Calculated properties

We ran r²SCAN on PtHg (P4/mmm) and found that its formation energy per atom is 0.0 eV/atom. When Mg2PtO4 (Cm) is calculated with r²SCAN, the formation energy per atom is -2.0 eV/atom. We ran r2SCAN+rVV10 on K2Na4RaBa2O6 (P-3m1) and found that its formation energy per atom is -1.9 eV/atom. When LaMgSi (Pnma) is calculated with r²SCAN, the formation energy per atom is -0.6 eV/atom.